Ru3Cu in Pmm2, no. 25 by PET-OMat-S (machine-learned potential) -> bulk modulus 254 GPa